DFT (r2SCAN) gives Ru3Si2V2 (R3m, rhombohedral) a density of electronic states at εF of 0.031 per eV per atom.
DFT (r2SCAN) predicts that Ca3Pd4Si2 (C2/m) has a density of electronic states at εF of 0.45 per eV per atom.
DFT (r2SCAN) predicts that CoHfMgRh (F-43m, cubic) has a density of electronic states at εF of 0.37 per eV per atom.
DFT (r2SCAN) gives Au3GeY4 (Pmm2, orthorhombic) a density of electronic states at εF of 0.55 per eV per atom.
DFT (r2SCAN) gives Co5Ge4Y2 (Fmmm, orthorhombic) a density of electronic states at εF of 0.41 per eV per atom.
DFT (r2SCAN) gives Ge3NiP4 (I-42m, tetragonal) a density of electronic states at εF of 0.010 per eV per atom.
DFT (r2SCAN) predicts that FeGaMnTa (F-43m, cubic) has a density of electronic states at εF of 0.30 per eV per atom.
DFT (r2SCAN) predicts that Np2C3 (I-43d) has a density of electronic states at εF of 0.42 per eV per atom.
DFT (r2SCAN) predicts that Au4YZn2 (I4/mmm, tetragonal) has a density of electronic states at εF of 0.41 per eV per atom.
DFT (r2SCAN) gives Ba2O6TiY (Fm-3m, cubic) a density of electronic states at εF of 0.45 per eV per atom.
DFT (r2SCAN) predicts that NP3S4Y8 (R-3m, rhombohedral) has a density of electronic states at εF of 0.27 per eV per atom.
DFT (r2SCAN) predicts that Pt3RhTi (C2/m, monoclinic) has a density of electronic states at εF of 0.86 per eV per atom.